First-principles data

1. hexagonal Ag₂Hg in P6₃/mmc: PET-OMAD-S (machine-learned potential) lowest optical phonon at the zone centre (negative if imaginary) -26.41 cm⁻¹
2. cubic BaTiO₃ in Pm3̄m: PET-OMAD-S (machine-learned potential) lowest optical phonon at the zone centre (negative if imaginary) -189.8 cm⁻¹
3. HfZrN2 in P4/mmm, -3% biaxial strain in the (001) plane: PET-MAD-S 1.6 (machine-learned potential) lowest optical phonon at the zone centre (negative if imaginary) 118.9 cm⁻¹
4. alpha-LiAlO₂ in R3̄m: PBEsol lowest optical phonon at the zone centre (negative if imaginary) 256.4 cm⁻¹
5. monoclinic Au₃Fe in C2/m: EAM (force field) lowest optical phonon at the zone centre (negative if imaginary) 62.49 cm⁻¹
6. tetragonal In₂GaSbAs₄ in I4̄: PET-OMAD-S (machine-learned potential) lowest optical phonon at the zone centre (negative if imaginary) 33.22 cm⁻¹
7. tetragonal ZrFeBC in P4mm: MACE-MPA-0 (machine-learned potential) lowest optical phonon at the zone centre (negative if imaginary) 75.43 cm⁻¹
8. SnSiO4 in I-4: PBE lowest optical phonon at the zone centre (negative if imaginary) 120.4 cm⁻¹
9. cubic FeAl in Pm3̄m, (001) biaxial strain, ε∥ = +2.4%, ε⊥ = 0: PBE lowest optical phonon at the zone centre (negative if imaginary) 315.6 cm⁻¹
10. hexagonal ReO₃ in P6₃22, (0001)-plane biaxial strain: +1.5%: PBEsol lowest optical phonon at the zone centre (negative if imaginary) 202.8 cm⁻¹
11. 1T-RhTe2 in P-3m1, +2.4% biaxial strain in the (0001) plane: PBE lowest optical phonon at the zone centre (negative if imaginary) 97.79 cm⁻¹
12. tetragonal HfSi₄C₅ in I4̄: MACE-MPA-0 (machine-learned potential) lowest optical phonon at the zone centre (negative if imaginary) 138.7 cm⁻¹
13. orthorhombic AgCo in Pmmn, fixed AgAl cell: PBE lowest optical phonon at the zone centre (negative if imaginary) -96.78 cm⁻¹
14. monoclinic ordered Sn₀.₅Ge₀.₅ in C2/m, (001) biaxial strain, ε∥ = +2.25%, ε⊥ = 0: PBEsol lowest optical phonon at the zone centre (negative if imaginary) 41.58 cm⁻¹
15. monoclinic In₅ScN₆ in Cm: GFN1-xTB (tight binding) lowest optical phonon at the zone centre (negative if imaginary) 60.05 cm⁻¹
16. trigonal ordered Ga₀.₇₅Al₀.₂₅N in P3m1: GFN1-xTB (tight binding) lowest optical phonon at the zone centre (negative if imaginary) 72.45 cm⁻¹